DFT results

formula	symmetry	theory	result
CsMg2In2Cl7	R32	r2SCAN+rVV10	in-plane (ab) hole effective mass 2.8 m_e; effective mass of holes in the c direction 2.0 m_e
MgMnTe2	R3m	r2SCAN+rVV10	density-of-states mass of conduction electrons 4.6 m_e; 300 K effective density of conduction-band states NC 2.4e+20 per cm³; CB1–CB2 separation within the CBM spin channel 0.10 eV; hole effective mass mh* 0.93 m_e; hole density-of-states effective mass 4.1 m_e; effective valence band density of states (300 K) 2.1e+20 per cm³